First-principles data

| formula | symmetry | system | theory | Seebeck coefficient at 900 K (doping 1e+18 per cm³) [μV/K] | Seebeck coefficient at 900 K (doping 1e+19 per cm³) [μV/K] | Seebeck coefficient at 900 K (doping 1e+20 per cm³) [μV/K] | Seebeck coefficient at 900 K (doping 1e+21 per cm³) [μV/K] |
|---|---|---|---|---|---|---|---|
| Er2O2CN2 | P-3m1, #164 | conduction electrons | hybrid DFT (HSE06) | -602 | -404 | -216 | -82 |